compound; symmetry; system; method; remark; result
hydroxylated α-cristobalite SiO2(101) (single silanols, 4.9 OH/nm²); -; "C atom (bonded to H, O and 2 C; one of 3 alike) of intact adsorbed Al(OiPr)3, adsorbate coverage of 0.61 per nm²"; r2SCAN ΔSCF on r2SCAN+rVV10 geometries; its lab check passed, but had no case like this; core-level C 1s binding energy (from the vacuum level of the adsorbate-free surface, calibrated to one measured line) 291.56 eV
trisilylamine adsorbed on fluorinated monoclinic HfO2(001), with 7.6 bridging F per nm²; -; coverage 0.95 per nm², reacted: split into Si2NH6 (on Hf) and SiH3 (on O), 1 Si-N bond opened; r2SCAN+rVV10; "not checked against measurements; one of several forms of this termination; the surface is metastable, as it has a lower form; other products may be lower"; reactive adsorption energy from the gas (negative if exothermic) -1.29 eV
Me-amd adsorbed on Si-terminated NiSi2(111); -; Me-amd: N,N'-dimethylacetamidinate; rev-vdW-DF2; this method missed its lab check; formation energy (against CH4(g), NH3(g) and H2(g)) 3.05 eV
reaction V(SH)2(g) + e⁻ → V(SH)(g) + SH⁻(g); -; -; CCSD(T)//ωB97X-D3(BJ); not checked against measurements; thermochemical threshold energy at 0 K 1.31 eV
amorphous InGaZnO4 of low density (5.53 g/cm³); -; "O atom (neighbours Ga at 1.87 Å (which has 4 O), Ga at 2.04 Å (4 O), In at 2.16 Å (4 O); 1.81 Å from the defect) at an O vacancy (charge +2; the missing O was bonded to 3 In and 1 Ga; nearest metals Ga at 2.1 Å, In at 2.3 Å, In at 2.6 Å, In at 2.6 Å and Ga at 3.3 Å)"; HSE06 on r2SCAN geometries; "such values missed their lab check; a learned potential made the glass; includes a lasting rearrangement of the glass"; "quadrupole coupling C_Q of ¹⁷O 6.54 MHz; field-gradient asymmetry η 0.41"
PdBe12; I4/mmm; relaxed using the r2SCAN functional; r2SCAN + Boltzmann transport with a constant mean free path; not checked against measurements; "transverse orbital magnetoresistance Δρ/ρ (averaged over three axes, with field times mean free path at 100 T nm) 1.5 %; transverse orbital magnetoresistance Δρ/ρ (averaged over three axes, with field times mean free path at 1000 T nm) 45 %; longitudinal orbital magnetoresistance Δρ/ρ (averaged over three axes, with field times mean free path at 100 T nm) 0.36 %; longitudinal orbital magnetoresistance Δρ/ρ (averaged over three axes, with field times mean free path at 1000 T nm) 8.2 %"
Si2/Al3Sc(111) with mixed Al/Sc termination; -; -; rev-vdW-DF2; -; "shortest bond from adsorbate Si to surface Al 2.50 Å; shortest bond from adsorbate Si to surface Sc 2.66 Å; Si-Si bond length within the adsorbate 2.38 Å"
self-trapped holes (a peroxide at charge +2) in amorphous In-Ga-Zn oxide (In:Ga:Zn = 3:1:1); -; on atoms within a few Å of an O site at the top of the valence band, originally bonded to Zn at 1.96 Å, In at 1.99 Å, In at 2.23 Å; HISS; "a learned potential made the glass; not checked against measurements, and a related check on crystals missed; one site in one model"; "transition level below conduction band (+2/0) 1.82 eV; transition level above valence band (+2/0) 1.30 eV"
borophosphosilicate glass (Si28B6P4O75, B:P:Si = 3:2:14); -; one Ne atom, one cell's bottleneck, 4 Si/1 B/2 P/7 O ring, center 2.02 Å from nearest pristine-glass atom, min. contact 2.41 Å (Ne–O); r2SCAN+rVV10; "the glass is a bond-switching model; the top is approximate, as no saddle converged"; "length of the hop over the barrier 4.7 Å; largest net move of an atom of the glass in the hop over the barrier 0.2 Å; barrier of that single hop from its shallower side (at coarser settings) 0.48 eV; barrier of that single hop from its deeper side (at coarser settings) 0.50 eV"
reaction Al(EtCp)* → Al* + (EtCp)* on Al/Ir-terminated IrAl(110); -; -; r2SCAN+rVV10//rev-vdW-DF2; "the same calculation in rev-vdW-DF2 missed its lab check; the saddle has no imaginary mode on a rigid slab"; "activation barrier from the adsorbed reactant 1.34 eV; energy of the transition state relative to the gas-phase reactant -2.81 eV"
gas-phase reaction [In(NH2)]2 → 2 In(NH2); -; -; a collision-limit estimate on ωB97M(2)//PBE0-D3(BJ); not checked against measurements; "log10 of an upper bound on the high-pressure rate constant in s⁻¹ (200 °C) 5.0; log10 of an upper bound on the high-pressure rate constant in s⁻¹ (300 °C) 7.2; log10 of an upper bound on the high-pressure rate constant in s⁻¹ (400 °C) 8.8"
amorphous Ga-Zn oxide (Ga:Zn = 1:2); -; "O atom (bonded to 2 Ga and 1 Zn; to 2 Ga and 2 Zn without the defect; 2.93 Å from the defect) at an O vacancy holding two H (charge 0; as two H on metals; the missing O was bonded to 2 Ga and 1 Zn; nearest metals Ga at 1.8 Å, Zn at 2.0 Å, Zn at 2.5 Å, Zn at 2.6 Å and Zn at 3.5 Å)"; HSE06 on r2SCAN geometries; "such values missed their lab check; a learned potential made the glass; includes a lasting rearrangement of the glass"; quadrupole coupling C_Q of ¹⁷O 4.48 MHz
4-layer stack of InSe in AbbA BccB CaaC AbbA stacking; -; anions in capital letters, lowest plane first, gate-doped equally from both sides, carrier distribution at 300 K, atoms not allowed to move; LDA; not checked against measurements; "share of the carriers on layer 3 from the bottom with 1×10¹³ holes per cm² 0.34; share of the carriers on layer 4 from the bottom with 1×10¹³ holes per cm² 0.17; share of the carriers on layer 1 from the bottom with 0.3×10¹³ holes per cm² 0.15; share of the carriers on layer 2 from the bottom with 0.3×10¹³ holes per cm² 0.34; share of the carriers on layer 3 from the bottom with 0.3×10¹³ holes per cm² 0.35; share of the carriers on layer 4 from the bottom with 0.3×10¹³ holes per cm² 0.16"
the reaction SiHI2* → SiHI* + I* on Si-terminated hexagonal MoSi2(10-11); -; -; harmonic transition-state theory on optB88-vdW//rev-vdW-DF2; "the same calculation in rev-vdW-DF2 missed its lab check on barriers; the surface itself rearranges"; log10 of the backward rate constant in s⁻¹ (300 °C, per site at unit coverages) 5.7
gaseous GeHMeCl; -; name: chlorohydrido(methyl)germanium; ωB97X-D3(BJ); -; "Hirshfeld charge on the Ge atom 0.29 e; Hirshfeld charge on the lone H on the central Ge -0.05 e; Hirshfeld charge on the methyl ligand -0.05 e; Hirshfeld charge on the Cl atom -0.19 e; Hirshfeld spin population on the Ge atom 0.72; Hirshfeld spin population on the lone H on the central Ge 0.07"
the gas-phase dissociative electron attachment e⁻ + FeI(CO) → FeI⁻ + CO; -; -; r2SCAN-D4//ωB97X-D3(BJ); not checked against measurements; thermochemical threshold energy at 0 K 0.40 eV
bulk HfF4 crystal; C2/c; etch reaction HfF4(s) + H(Me2amd)(g) → HfF3(Me2amd)(g) + HF(g) (Me2amd = N,N'-dimethylacetamidinate); HSE06-D3(BJ)//r2SCAN+rVV10; only r2SCAN+rVV10 has a lab check's verdict; overall reaction energy per atom removed 2.52 eV
Sc-substituted wurtzite AlN (33.3% cation-site substitution); -; uniform switching path through layered-hexagonal, (0001) film, ε_biax = -3%, one quasirandom Al32Sc16N48 cell; LDA; not checked against measurements; "switching barrier 415.9 meV per formula unit; energy of the reversed state relative to the start, with the dopants left in place 1.3 meV per formula unit"
the reaction CH3C(O)CHC(O)O* → CH3C(CH)O* + CO2* on Cu(111); -; -; harmonic transition-state theory on r2SCAN+rVV10//rev-vdW-DF2; the same calculation in rev-vdW-DF2 missed its lab check on barriers; "log10 of the forward rate constant in s⁻¹ (200 °C) 4.9; log10 of the forward rate constant in s⁻¹ (300 °C) 6.5; log10 of the forward rate constant in s⁻¹ (400 °C) 7.6; log10 of the backward rate constant in s⁻¹ (300 °C, per site at unit coverages) 6.8"
a single Au adatom on bare AlN(10-10); -; -; r2SCAN+rVV10; -; "distance to the nearest N atom (at its lowest site) 2.21 Å; height above the clean surface's outermost atom (at its lowest site) 1.74 Å; Bader charge (at its lowest site) -0.37 e; magnitude of its Hirshfeld spin moment (at its lowest site) 0.59 μB"
LaNiIn; P-62m; relaxed using the r2SCAN functional; HSE06; -; mean Fermi velocity 4.19 ×10⁵ m/s
electron-impact dissociative attachment of WSCl2 gas forming WSCl and Cl⁻; -; -; PBE0-D3(BJ)//ωB97X-D3(BJ); "not checked against measurements; a ground state's spin is unsure"; thermochemical threshold energy at 0 K 1.01 eV
gaseous TaClBr2; -; name: dibromochlorotantalum; B2GP-PLYP-D3(BJ)//ωB97X-D3(BJ); not checked against measurements; anion vertical detachment energy 1.78 eV
amorphous In-Ga-Zn oxide (In:Ga:Zn = 1:1:2); -; "In atom (with a share of the trapped electrons; neighbours O at 2.16, 2.23, 2.34 and 2.62 Å; nearest metal Zn at 2.73 Å; 3.13 Å from the defect) at interstitial H (charge -1; as a hydroxyl; nearest metals Zn at 2.4 Å, Ga at 2.6 Å, Ga at 2.7 Å, Zn at 3.0 Å and Ga at 3.0 Å)"; r2SCAN; "a learned potential made the glass; metals trap two of the electrons, and in HSE06 such forms are almost never as stable as charge +1"; gain of s electrons in the atom's sphere (relative to the same atom without the defect) 0.23
reaction P2* → 2 P* on Ru/Si-terminated CsCl-type RuSi(110); -; -; optB88-vdW//rev-vdW-DF2; the same calculation in rev-vdW-DF2 missed its lab check; activation barrier from the adsorbed reactant 0.41 eV
decomposition of surface-bound MoO2Cl2 to surface-bound MoO2Cl and Cl on Mo(110) with 10.7 coadsorbed Si atoms per nm²; -; 1.12 nm² surface supercell; harmonic transition-state theory on rev-vdW-DF2; "this method missed its lab check on clean surfaces' barriers; an adsorbed state may be short-lived; may be too fast, as any rise to the separated fragments isn't counted"; "log10 of the forward rate constant in s⁻¹ (200 °C) 9.8; log10 of the forward rate constant in s⁻¹ (300 °C) 10.3; log10 of the forward rate constant in s⁻¹ (400 °C) 10.7"
reaction H3PO4 + SiH(SiH3)3 → P(O)(OH)2(OSiH(SiH3)2) + SiH4 in aqueous solution; -; solutes in molecular (undissociated) form, 1 M in pure water, implicit solvation only; PBE0-D3(BJ)/SMD//B3LYP-D4; checked against only a few measurements; Gibbs energy of reaction at 25 °C -37.0 kJ/mol
platinum(II,IV) oxide; Pm-3n; relaxed using the r2SCAN functional; r2SCAN+SOC + Boltzmann transport with a constant mean free path; not checked against measurements; "transverse orbital magnetoresistance Δρ/ρ (averaged over three axes, with field times mean free path at 100 T nm) 0.78 %; transverse orbital magnetoresistance Δρ/ρ (averaged over three axes, with field times mean free path at 1000 T nm) 28 %; longitudinal orbital magnetoresistance Δρ/ρ (averaged over three axes, with field times mean free path at 100 T nm) 0.15 %; longitudinal orbital magnetoresistance Δρ/ρ (averaged over three axes, with field times mean free path at 1000 T nm) 3.2 %"
ZrO2; Pca21; interstitial B, with the pure elements as reservoirs; r2SCAN with HSE06 band edges; "a lower state may be missing; not checked against measurements"; "formation energy with Fermi level in mid gap -0.09 eV; most stable charge with Fermi level in mid gap 3 e"
HF adsorbed on fluorinated bixbyite Y2O3(111), with 9.3 F per nm²; -; coverage 0.52 per nm², intact; RPBE-D3//r2SCAN+rVV10; "not checked against measurements; one of several forms of this termination; at best metastable, as a reacted form is lower in r2SCAN+rVV10"; adsorption energy (negative if bound) -0.65 eV
gaseous RuF(OH); -; name: fluoro(hydroxo)ruthenium; ωB97X-D3(BJ); -; "Ru-F distance 1.891 Å; Ru-O distance 1.891 Å; F-Ru-O angle 180 degrees"
clean (100)-oriented TiN surface; -; "reaction Mo(cht)(CO)3 → Mo(cht)(CO)2* + CO* (Mo(cht)(CO)3 = tricarbonyl(cycloheptatriene)molybdenum) at a full inhibitor layer of butanethiol (bound by BuSH → C4H9S* + ½ H2; 5.6 per nm²), 1.78 nm² surface unit cell"; optB88-vdW//r2SCAN+rVV10; "not checked against measurements; from a constrained structure, not a true saddle; its electronic state is in doubt; the reference layer relaxed to a lower form"; "transition-state energy (relative to the separated reactants) 6.43 eV; activation barrier (from the adsorbed state) 7.02 eV; shift of the transition-state energy by the inhibitor (inhibited less uninhibited surface, each at its best site) 7.28 eV"